Simulation summary

Ba2Au3ZnSb4 (#115)
functional: r²SCAN+rVV10
average imaginary part of the interband relative permittivity (800–2500 nm): 16

YCu4As2 (#136)
functional: DFT-r2SCAN
average imaginary part of the interband relative permittivity (800–2500 nm): 15

La2Ni3Rh (R-3m)
functional: DFT-r2SCAN
average imaginary part of the interband relative permittivity (800–2500 nm): 41

Nb5Cu4Si4 (#87)
functional: DFT-r2SCAN
average imaginary part of the interband relative permittivity (800–2500 nm): 38